Simulation summary

| compound | system | functional | remark | initial-state Bader charge of Al (no core hole) [e] | Q_Bader of Al (final state, incl. core-hole charge) [e] | Bader electron gain ΔN of the adsorbate in response to core ionization (overestimates the transferred charge) |
|---|---|---|---|---|---|---|
| AlN(0001), with NH2 on three in four of the top Al atoms and NH3 on the rest | Al atom (bonded to 3 Cl, and to 3 N of the surface) of intact adsorbed AlCl3, coverage 1.00 per nm² | r2SCAN on r2SCAN+rVV10 geometries | the slab has an unscreened polarization field | 2.44 | 2.60 | 0.39 |
| hydroxylated α-Al2O3 (0001) facet with bridge-bonded OH at a surface concentration of 15.3/nm² | Al atom (in C2H6AlO3; bonded to O and C, and to 3 O of the surface) of the adsorbed product of the step O-AlMe2* + O3 → O-AlMe(OOOMe)* (earlier: AlMe3 monomer binds at O-H and loses Me as CH4), surface concentration Γ = 0.73 nm⁻² | r2SCAN on r2SCAN+rVV10 geometries | the product may have lower forms | 2.43 | 2.73 | 0.28 |